PBEsol predicts that monoclinic Cl<sub>7</sub>Li<sub>3</sub>Sr<sub>2</sub> (space group C2/m, monoclinic) has a volume of 21 A^3/atom.